Calculated properties

DFT-PBEsol run on zinc-blende BP in F-43m, Cu on B's site, charge -2 (remark: from a small supercell, whose images affect the defect strongly) finished: distance from Cu to P (the 4 nearest P) = 2.10 Å, stretching force constant between Cu and P (the 4 nearest P) = 11.1 eV/Å²